{"formula": "LiVO2F2", "sg": "P2_1/c", "xc": "r²SCAN", "hole mass (along c) [m_e]": 2.4, "hole mass (along b) [m_e]": 2.8}
{"formula": "MnScInS3", "sg": "Pnma", "xc": "r²SCAN", "hole mass (along a) [m_e]": 1.4, "hole mass (along b) [m_e]": 2.4, "hole mass (along c) [m_e]": 2.7}
{"formula": "Zn2FeWO6", "sg": "P1", "xc": "r2SCAN+U", "hole mass (at 15° from b) [m_e]": 15}
{"formula": "Cs2WSCl5", "sg": "I4mm", "xc": "r2SCAN+U+rVV10", "hole mass (in the ab plane) [m_e]": 14, "hole mass (along c) [m_e]": 9.4}
{"formula": "Cs3HgCd2F9", "sg": "P-3m1", "xc": "r²SCAN", "hole mass (in the ab plane) [m_e]": 1.1, "hole mass (along c) [m_e]": 1.2}
{"formula": "C9H6BrNO2", "sg": "P2_1/c", "xc": "r2SCAN+rVV10", "hole mass (at 2° from a) [m_e]": 4.5, "hole mass (at 2° from the normal to the ab plane) [m_e]": 11, "hole mass (along b) [m_e]": 24}
{"formula": "Li6BeO4", "sg": "P6_3mc", "xc": "r²SCAN", "hole mass (in the ab plane) [m_e]": 4.8, "hole mass (along c) [m_e]": 2.3}
{"formula": "SrBi7Ti6O24", "sg": "P1", "xc": "r²SCAN", "hole mass (at 12° from b) [m_e]": 1.5, "hole mass (at 11° from a) [m_e]": 3.3}